{"compound": "CaPbZrHfO6", "space_group": "R3m", "method": "DFT (PBE)", "cell volume per atom [Å3/atom]": 14.5}
{"compound": "MgZnGeO₄", "space_group": "Imma", "method": "rigid-ion Morse (force field)", "cell volume per atom [Å3/atom]": 10.2}
{"compound": "Hf₂Zr₂AuCu", "space_group": "C2/m", "system": "(100) surface, 11.2 Å thick film", "method": "DFT (PBE)", "remark": "doubtful: it includes the strain energy of another functional's geometry", "surface energy [J/m2]": 2.31}
{"compound": "Li₂PdH₂", "space_group": "Fmmm", "method": "PET-MAD-S 1.6 (machine-learned potential)", "cell volume per atom [Å3/atom]": 9.8}